First-principles data

With r²SCAN, we obtain for Cu2TiZrGeSi [I4mm] a net spin moment of 0.00 μ_B/atom.

With GGA-PBEsol, we obtain for Sn4CdTe [P-3m1] a net spin moment of 0.00 μ_B/atom.

Calculations on HfTl2O3 [P21/m] with r²SCAN yield a net spin moment of 0.00 μ_B/atom.

Calculations on Mg6Bi2O9 [P-3] with r²SCAN yield a net spin moment of 0.00 μ_B/atom.

Calculations on PdSi2 [Pa-3] with r²SCAN yield a net spin moment of 0.00 μ_B/atom.

Calculations on PdPbO3 [R-3] with HSE06+D3 yield a net spin moment of 0.00 μ_B/atom.

Calculations on Ce3La6N10 [C2/m] with r²SCAN yield a net spin moment of 0.00 μ_B/atom.

With r²SCAN, we obtain for TiO2 [Fmm2] a net spin moment of 0.00 μ_B/atom.

Calculations on SnCo2Th [Fm-3m] with r²SCAN yield a net spin moment of 0.53 μ_B/atom.

Calculations on ordered Ba0.5Ca0.5Pt2 [F-43m] with GGA-PBEsol yield a net spin moment of 0.00 μ_B/atom.

Calculations on YTh2N2 [P-3m1] with r²SCAN yield a net spin moment of 0.18 μ_B/atom.

With PBE0, we obtain for LiAc2TaO6 [R-3] a net spin moment of 0.00 μ_B/atom.